DFT results

rhombohedral Cd5S2Se3 [No. 160] | Stillinger-Weber (force field) (remark: without LO-TO splitting) | ω_max(Γ): 367 1/cm
SrYSi4 [I-4m2], on the lattice of SrYAl4 | GGA-PBEsol (remark: without LO-TO splitting) | ω_max(Γ): 382 1/cm
cubic nickel silver antimonide (Ni2AgSb) [No. 225] | BEEF-vdW (remark: without LO-TO splitting) | ω_max(Γ): 179 1/cm
HgAlPSe [R3m] | GGA-PBEsol (remark: without LO-TO splitting) | ω_max(Γ): 406 1/cm